First-principles data

compound & space group & system & method & remark & formation energy [eV per atom] & measured \\
\hline
B$_{3}$AlSb$_{3}$As & No. 25 & - & PET-OMat-S (machine-learned potential) & - & 0.3 & - \\
Sn4CSi3 & Amm2 & - & HSE & doubtful: it includes the strain energy of another functional's geometry & 0.4 & - \\
C$_{6}$H$_{6}$FNO & No. 4 & - & r2SCAN+D3(BJ) & - & -0.3 & - \\
SnCdPb$_{2}$S$_{4}$ & No. 166 & - & BEEF-vdW & - & -0.6 & - \\
MgTlSbBr$_{6}$ & No. 149 & - & DFT-LDA & doubtful: it includes the strain energy of another functional's geometry & -1.2 & - \\
Rb2BaSiSe4 & I-42m & - & HSE & - & -1.3 & - \\
Ir$_{2}$MoMg & No. 123 & - & optB88-vdW & doubtful: it includes the strain energy of another functional's geometry & -0.4 & - \\
BrI & P63/mmc & - & r2SCAN+D3(BJ) & - & 0.1 & BrI (Cmc21): formation enthalpy -2.5 kcal/mol (from solid iodine and liquid bromine, calorimetry) \\
TaKO$_{2}$ & No. 194 & - & r²SCAN & - & -2.3 & - \\
Cs2Hg2S3 & C2/m & - & r2SCAN+D3(BJ) & doubtful: it includes the strain energy of another functional's geometry & -0.8 & - \\
PtHfSe$_{4}$ & No. 12 & - & r2SCAN+D3(BJ) & - & -0.9 & - \\
C$_{6}$H$_{2}$I$_{2}$N$_{2}$O & No. 19 & - & rVV10 & - & 0.1 & - \\
BiZnBaH & No. 156 & - & HSE & doubtful: it includes the strain energy of another functional's geometry & -0.7 & - \\
P$_{3}$AsS$_{6}$ & No. 11 & - & r2SCAN+D3(BJ) & doubtful: it includes the strain energy of another functional's geometry & -0.1 & - \\
Sc3AuIn2 & P4/mmm & - & MACE-MPA-0 (machine-learned potential) & - & -0.6 & - \\
BiAg$_{5}$O$_{5}$ & No. 12 & - & DFT-LDA & doubtful: it includes the strain energy of another functional's geometry & -0.4 & - \\
NbSI$_{2}$ & No. 5 & - & r2SCAN+D3(BJ) & - & -0.9 & - \\
MoNaF$_{6}$ & No. 225 & - & r²SCAN & - & -2.8 & - \\
AgPd$_{6}$Hf & No. 65 & Cmmm site ordering & GGA-PBEsol & doubtful: it relaxed to a cell whose proportions differ from the given one's by over 8% & -0.5 & - \\
Sr$_{2}$Sb$_{2}$O$_{2}$Se$_{3}$ & No. 12 & - & GGA-PBEsol & - & -1.6 & - \\
C$_{14}$H$_{12}$N$_{2}$O$_{4}$ & No. 2 & - & HSE06+D3(BJ) & doubtful: it includes the strain energy of another functional's geometry & -0.3 & - \\
GaCu$_{2}$Ca & No. 166 & - & OFR2 & - & -0.3 & - \\
LiGe$_{2}$P$_{3}$ & No. 9 & - & r²SCAN & - & -0.2 & - \\
In$_{2}$Ru$_{2}$Mg$_{3}$ & No. 166 & - & BEEF-vdW & - & -0.1 & - \\